First-principles data

Crystal & Space group & System & Theory & Remark & Computed smallest direct gap [eV] \\
\hline
tetragonal Al4 As3 Ga1 P2 & I$\bar{4}$m2 & ε_[110] = +1.5%, uniaxial & DFT (r2SCAN) & - & 1.803 \\
orthorhombic Ag1 Ge1 Rh1 S4 & Imma & same cell size and shape as AgRhSnS$_4$ & hybrid DFT (HSE06) & - & 1.427 \\
Ba2MgSeO6 & Fm-3m & - & DFT (r2SCAN) & doubtful: two programs disagree under PBEsol & 1.442 \\
rhombohedral C2 Si1 Ti1 & R3m & ε_[0001] = -0.5%, uniaxial & hybrid DFT (HSE06) & - & 2.220 \\